DFT results

According to DFT-PBEsol, Fe2AlGe in P4/mmm (P4/mmm-ordered, unlike-pair fraction 67%) has a lattice constant a of 3.992 angstrom, a c-axis lattice parameter of 2.850 angstrom, a D_calc of 7.727 g/cc and a mean NN distance of 2.452 angstrom.

According to DFT (r2SCAN), Hf2CoSi2 in C2/m (-1.5% equibiaxial strain in (001)) has a lattice constant a of 9.601 angstrom, a lattice parameter b of 3.786 angstrom, a c-axis lattice parameter of 9.346 angstrom, a D_calc of 10.46 g/cc, a mean NN distance of 2.428 angstrom and a smallest first-neighbour distance of hafnium of 2.638 angstrom.

According to HSE06+D3, C14H14N4O4 in P-1 (+3% equibiaxial strain in (100)) has a lattice constant a of 4.527 angstrom, a lattice parameter b of 9.007 angstrom, a c-axis lattice parameter of 9.220 angstrom, a D_calc of 1.443 g/cc, a mean NN distance of 1.134 angstrom and a smallest first-neighbour distance of nitrogen of 1.246 angstrom.

According to DFT (r2SCAN), YGe2 in I41/amd has a lattice constant a of 3.968 angstrom, a c-axis lattice parameter of 16.49 angstrom, a D_calc of 5.991 g/cc, a mean NN distance of 2.703 angstrom, a smallest first-neighbour distance of germanium of 2.510 angstrom and a maximum distance from Ge to its first-shell neighbors of 2.584 angstrom. In the lab, it shows a = 4.06, c = 13.68 Å (ThSi2 type).